First-principles data

Q: What does HSE06 on r2SCAN geometries give for an O atom (bonded to 3 Ga; 2.48 Å from the defect) at an O vacancy (charge +2; the missing O was bonded to 2 Ga; nearest metals Ga at 2.4 Å, Ga at 2.7 Å, Ga at 3.0 Å, Ga at 3.3 Å and Ga at 3.5 Å) in amorphous Ga2O3 (remark: such values missed their lab check; a learned potential made the glass)?
A: The quadrupole coupling C_Q of ¹⁷O is 5.09 MHz.

Q: What does HSE06 on r2SCAN geometries give for an O atom (bonded to 1 Ga and 3 Zn; 2.92 Å from the defect) at an O vacancy holding one H (charge -1; as H on metal; the missing O was bonded to 1 Ga and 3 Zn; nearest metals Ga at 1.5 Å, Zn at 1.7 Å, Zn at 1.8 Å, Zn at 2.0 Å and Ga at 3.3 Å) in amorphous GaZnO_x (Ga/Zn = 1/1) (remark: such values missed their lab check; a learned potential made the glass; metals trap two of the electrons, and in HSE06 such forms are almost never as stable as charge +1)?
A: The quadrupole coupling C_Q of ¹⁷O is 2.24 MHz.

Task: estimate the HSE06 on r2SCAN geometries result for an O atom (of a hydroxyl; neighbours Zn at 1.96 Å (which has 4 O), Zn at 2.03 Å (5 O), Zn at 2.07 Å (5 O); H at 1.017 Å; 1.02 Å from the defect) at interstitial H (charge +1; as a hydroxyl; nearest metals Zn at 2.2 Å, Zn at 2.4 Å, Zn at 2.5 Å, In at 2.6 Å and In at 2.7 Å) in amorphous In-Zn oxide (In:Zn = 1:1) (remark: such values missed their lab check; a learned potential made the glass; includes a lasting rearrangement of the glass).
Answer: quadrupole coupling C_Q of ¹⁷O -2.74 MHz and field-gradient asymmetry η 0.69

Task: estimate the r²SCAN result for an O atom (bonded to 2 In and 2 Zn; 3.32 Å from the defect) at interstitial H (charge +1; as a hydroxyl; nearest metals Zn at 2.5 Å, Zn at 2.5 Å, In at 2.8 Å, In at 2.8 Å and Ga at 2.9 Å) in amorphous InGaZnO4 of low density (5.24 g/cm³) (remark: such values missed their lab check; a learned potential made the glass; includes a lasting rearrangement of the glass).
Answer: quadrupole coupling C_Q of ¹⁷O 3.85 MHz and field-gradient asymmetry η 0.21